crystal, symmetry, theory, "near-Fermi-level density of states (DOS, window half-width ≈ 0.2 eV) [states/eV per atom]", average Fermi velocity [10⁵ m/s]
Y2ZnSb, "Amm2, orthorhombic", HSE06, 0.533, 4.061